Computed values

## hexagonal Bi2Ti7 [#189]
r²SCAN results
dNN(Ti–Ti): 2.55 Å
dNN(Ti–Bi): 2.88 Å

## cubic GaCuNiMg [#216]
r²SCAN results
dNN(Mg–Cu): 2.57 Å
dNN(Mg–Ni): 2.57 Å
dNN(Ni–Ga): 2.57 Å

## tetragonal GaZn4Y5 [#123]
r²SCAN results
dNN(Y–Zn): 3.07 Å
dNN(Y–Ga): 3.10 Å

## orthorhombic Cu7Ni5Ca [#44]
r²SCAN results
dNN(Ni–Ni): 2.35 Å
dNN(Ni–Cu): 2.39 Å
dNN(Cu–Cu): 2.42 Å
dNN(Ca–Cu): 2.90 Å

## monoclinic Mn3OF5 [#12]
r2SCAN+U results
dNN(Mn–O): 1.88 Å
dNN(Mn–F): 2.03 Å

## orthorhombic Ga2Ag9Ca3 [#71]
r²SCAN results
dNN(Ag–Ga): 2.69 Å
dNN(Ag–Ag): 2.73 Å
dNN(Ca–Ag): 3.19 Å

## monoclinic ordered Rb1.5K0.5CuP [#6]
r2SCAN+rVV10 results
dNN(Cu–P): 2.22 Å
dNN(Rb–K): 3.40 Å
dNN(Rb–P): 3.41 Å
dNN(Rb–Rb): 3.44 Å

## orthorhombic Sn4Rh3Sr2 [#69]
r²SCAN results
dNN(Rh–Sn): 2.65 Å
dNN(Sr–Sr): 3.37 Å